Calculated properties

With harmonic transition-state theory on r2SCAN+rVV10//rev-vdW-DF2, we obtain for the reaction Rh(MeCp)(chd)* → Rh(cyclo[CH2CHCHCHCHCH])(MeCp)* + H* on Rh(211) precovered with 7.3 CO per nm² (1.78 nm² cell, chd: 1,3-cyclohexadiene) (remark: the same calculation in rev-vdW-DF2 missed its lab check on clean surfaces' barriers; the barrier may be too low, as DFT didn't follow the whole path; the slab's lower magnetic state isn't used; may be too fast, as any rise to the separated fragments isn't counted) a log10 of the forward rate constant in s⁻¹ (200 °C) of 7.3, a log10 of the forward rate constant in s⁻¹ (300 °C) of 8.5, a log10 of the forward rate constant in s⁻¹ (400 °C) of 9.3 and a log10 of the reaction probability per collision from the gas (300 °C, if the layer doesn't block it) of 0.0. Calculations on the reaction IrCp(CO)2* → Ir(CO)2* + (Cp)* on Ir(111) precovered with 1.9 (Cp) per nm² (simulation cell of 1.61 nm² in the surface plane) with harmonic transition-state theory on rev-vdW-DF2 (remark: this method missed its lab check on clean surfaces' barriers; an adsorbate's ring lies on the surface, and has nearly left its metal; the layer has a lower arrangement that the search missed; may be too fast, as any rise to the separated fragments isn't counted) yield a log10 of the forward rate constant in s⁻¹ (200 °C) of 7.5, a log10 of the forward rate constant in s⁻¹ (300 °C) of 8.7 and a log10 of the forward rate constant in s⁻¹ (400 °C) of 9.5.